{"formula": "near-interface C_O defect in a-Al2O3/In2O3(001) (bixbyite)", "case": "located in bixbyite-type In2O3 at a distance of 2.5 Å from interface 1", "xc": "TASK", "remark": "one site in one model; the defect moves or rebonds away from this site; includes a wider rearrangement of the stack; an unsure charge correction; the same calculation in HSE06 missed its lab check", "EV-referenced ε(+6/+2) of bixbyite In2O3 [eV]": 1.45}